Computed values

transition-state theory on r2SCAN+rVV10 predicts that the reaction O-H* + HfCl4 → O-HfCl3* + HCl at a full inhibitor layer of bis(dimethylamino)dimethylsilane (bound by SiMe2(NMe2)2 + H* → SiC4H12N* + C2H7N; 2.1 per nm²) on OH-terminated amorphous SiO2 (4.1 OH nm⁻²) (surface cell area 1.45 nm², p = 10 Pa) (remark: not checked against measurements; one patch of a glass that a learned potential made; the slab has a lower form; with estimated vibrations) has a −k_B d ln k_des/d(1/T) of the gaseous product at 250 °C of 0.40 eV, a base-10 logarithm of the Arrhenius A factor for release of the gaseous product from the surface, in s⁻¹, at 250 °C of 15.6 and a log10 k in s⁻¹ for the product desorption step at 250 °C of 11.8. r2SCAN gives L12 ScPd3 [Pm-3m] (remark: not checked against measurements) a square of the Drude plasma energy, (ħω_p)² of 24.1 eV². ωB97X-D3(BJ) gives the gas-phase oxidative addition of NH3 to PtCl2(CO)2 to form PtH(NH2)Cl2(CO)2 an entropy of reaction at 298 K and 1 bar of -138.5 J/(mol K) and a ZPE correction to ΔH_rxn of 1.8 kJ/mol. r2SCAN+rVV10//rev-vdW-DF2 gives the reaction SiH* → H* + Si* on Sc/Si-terminated ScSi(010) (axes c < a < b) (remark: the same calculation in rev-vdW-DF2 missed its lab check; the program warned about an electronic state) a forward activation barrier from the adsorbed reactant of 0.42 eV. rev-vdW-DF2 gives C2H4 on the bare RuAl(110) surface (non-dissociative adsorption, θ = 1.00 nm⁻²) a minimum C-Ru distance between adsorbate C and surface Ru of 2.16 Å. r2SCAN+rVV10//rev-vdW-DF2 predicts that the reaction H2* + O* → OH* + H* on Mo/N-terminated β-Mo2N(001) (remark: the same calculation in rev-vdW-DF2 missed its lab check) has a transition-state energy relative to the separately adsorbed reactants of 0.58 eV. harmonic transition-state theory on RPBE//rev-vdW-DF2 gives splitting of Ti(CH3)(NH2)Cl3* into Ti(CH3)Cl3* + NH2* on the mixed nitrogen/titanium-terminated TiN(100) surface a decadic logarithm of the forward rate coefficient in s⁻¹ at 200 °C of -0.1, a decadic logarithm of the forward rate coefficient in s⁻¹ at 300 °C of 2.1, a decadic logarithm of the forward rate coefficient in s⁻¹ at 400 °C of 3.6 and a log10 of the reverse rate constant in s⁻¹ at 300 °C, per site at unit coverages of 3.9. r2SCAN+rVV10 gives the band of the O-H stretch of hydrogen-bonded OH bonded to two Ga (the 2nd highest in wavenumber of 4 such; 2 modes per cell) on hydroxylated β-Ga2O3(010), with 5.8 terminal OH and 5.8 bridging OH per nm² (1.4 nm² cell) (remark: such values missed their lab check in r2SCAN+rVV10; noisy force constants; rough for a hydrogen-bonded group) an anharmonic wavenumber estimated from a Morse potential of 3054 cm⁻¹. HSE06 ΔSCF on r2SCAN geometries predicts that Al on Ge's site next to N on Ge's site in diamond-cubic Ge [Fd-3m] (at the measured lattice, charge -2, atom: N with 1 Al at 1.87 Å and 2 Ge at 1.91 to 1.92 Å, part of the defect) (remark: such values missed their lab check; one k-point can split like atoms by about 0.3 eV) has a N 1s core-level binding energy shift relative to substitutional N on the Ge site in charge state -1 of -0.57 eV. r2SCAN+rVV10 gives a vacuum-separated HfO2 (110) slab containing 6 cation planes and constructed from the tetragonal structure (space group P42/nmc) (indexing cell 3.6 Å × 3.6 Å × 5.2 Å, O-to-NH substitution density of 1 per 26 Å² per side) (remark: not checked against measurements; the film left that phase as it relaxed, and what it became depends on the search) a mean nearest-neighbor cation–anion distance in cation layer 1 from the surface (two-face average) of 2.075 Å, a mean nearest-neighbor cation–anion distance in cation layer 2 from the surface (two-face average) of 2.124 Å and a mean nearest-neighbor cation–anion distance in cation layer 3 from the surface (two-face average) of 2.134 Å. r2SCAN predicts that tetragonal (P42/nmc) Hf0.5Zr0.5O2 with Ti on 6.25% of the cation sites (clamped to the polar phase's (001) plane at -1% biaxial strain, in its own lowest orientation, one quasi-random Hf15Zr15Ti2O64 cell) (remark: not checked against measurements; the tetragonal cell is distorted, and is tetragonal only on average) has a theoretical energy band gap (counting any defect levels) of 3.76 eV. r2SCAN-D4//ωB97X-D3(BJ) predicts that the gas-phase dissociative ionization e⁻ + MoO2Cl(OiPr) → MoO2(OiPr)⁺ + Cl + 2 e⁻ (remark: not checked against measurements) has a minimum energy thermochemically required for the reaction at 0 K of 12.71 eV. RPBE//rev-vdW-DF2 gives cyclo[C(C(CH)(CH3))CCHC(CH3)(O)CHCH](ads) on Ru(10-11) (remark: the same calculation in rev-vdW-DF2 missed its lab check) a reaction energy to form it from the gases CH4, H2O and H2 of 11.33 eV. B2GP-PLYP-D3(BJ)//ωB97X-D3(BJ) gives the gas-phase dissociative ionization e⁻ + Co(C2Me2)(CO)(NO) → Co(CO)(NO)⁺ + MeC≡CMe + 2 e⁻ (C2Me2: 2-butyne) (remark: not checked against measurements) a minimum energy thermochemically required for the reaction at 0 K of 8.78 eV. BEEF-vdW on rescaled rev-vdW-DF2 geometries gives Hf in place of one Nb atom 2.2 Å below the Nb(110) surface (remark: the same calculation in rev-vdW-DF2 missed its lab check on pure metals) a substitutional energy of Hf at the Nb site (μ_Hf and μ_Nb from the pure solids) of 0.24 eV and an energy of segregation from the corresponding site 4.6 Å deep to this site (negative if favorable) of 0.01 eV. optB86b-vdW on r2SCAN geometries predicts that W vacancy diffusion in tungsten [#229] (diffusion of the material's own atoms) has a diffusion activation energy at the equilibrium vacancy concentration of 5.01 eV. r2SCAN-D4//ωB97X-D3(BJ) gives the gas-phase dissociation CH2OH → CH2 + OH (parent molecule: hydroxymethyl radical) (remark: not checked against measurements) an energy required to break the bond at T = 0 K of 4.38 eV. r2SCAN+rVV10//rev-vdW-DF2 gives the reaction Rh(C2H4)2(Cp)* → Rh(C2H4)(Cp)* + C2H4* on Al/Rh-terminated RhAl(110) (remark: this method puts whole depositions too far uphill) a reaction energy for separately adsorbed reactants and products of -1.73 eV. r2SCAN + harmonic transition-state theory gives a near-interface Si dangling bond with two O and one Si back-bonds at SiO2 on Si(001) (model 2) (0.9 Å into the amorphous SiO2 from interface 1, total charge +1, reaction: Si-H + H on an anion → bare Si + H2) (remark: one path at one site in one model; the bonds that change differ from those named; the reactants have a lower arrangement; only H's modes are counted; no tunnelling; the same calculation in HSE06 missed its lab check) a deuterium kinetic isotope effect (k_H/k_D) on the forward rate constant at 125 °C of 3.2 and a deuterium kinetic isotope effect (k_H/k_D) on the forward rate constant at 400 °C of 2.1. rev-vdW-DF2 gives the band of the O-H stretch of OH bonded to Si (9 modes per cell) on fully OH-passivated Si(111) (one group on each first-layer atom) (simulation cell of 1.2 nm²) (remark: an idealized termination) an intensity-weighted mean harmonic frequency of 3633 cm⁻¹. RPBE//rev-vdW-DF2 predicts that SiH(ads) → H(ads) + Si(ads) on NiSi(111) (Ni/Si termination) has a forward activation barrier from the adsorbed reactant of 0.60 eV. r2SCAN gives an O atom (bonded to 2 In and 1 Ga; to 2 In, 1 Ga and 1 Zn without the defect; 3.00 Å from the defect) at interstitial H (charge -1; as a hydroxyl; nearest metals Ga at 2.6 Å, Ga at 2.6 Å, Zn at 3.1 Å, Zn at 3.1 Å and Zn at 3.2 Å) in amorphous InGaZnO4 (cooled at 3 K/ps) (remark: such values missed their lab check; a learned potential made the glass; metals trap two of the electrons, and in HSE06 such forms are almost never as stable as charge +1; includes a lasting rearrangement of the glass) a C_Q(¹⁷O) of 5.43 MHz and a quadrupole asymmetry parameter η of 0.44. dielectric-dependent range-separated hybrid r2SCAN predicts that a missing W atom in an unsupported single layer of 2H-WS2 under an in-plane biaxial tensile strain of 2% (remark: such values missed their lab check) has an E(0/−) - E_VBM of 1.34 eV, an E_CBM - E(0/−) of 1.08 eV, an ε(0/-1) − E_vac of -4.98 eV, an E(−/2−) - E_VBM of 2.31 eV, an E_CBM - E(−/2−) of 0.11 eV and an ε(-1/-2) − E_vac of -4.01 eV. r2SCAN+rVV10 predicts that Al–Ge co-doped polar o-phase ZrO2 (Pca2_1) with Al on 12.5% and Ge on 6.25% of cation sites, compensated by vacancies on 3.12% of O sites (no applied stress, one SQS realization with cell contents Zr26Al4Ge2O62) (remark: the polar phase is strongly distorted) has an effective number of nearest neighbors of Al of 4.8, a mean interatomic distance from Al to its bonded neighbors of 1.870 Å, an effective number of nearest neighbors of Zr of 6.1, a mean interatomic distance from Zr to its bonded neighbors of 2.115 Å, an effective number of nearest neighbors of Ge of 5.3 and a mean interatomic distance from Ge to its bonded neighbors of 1.896 Å.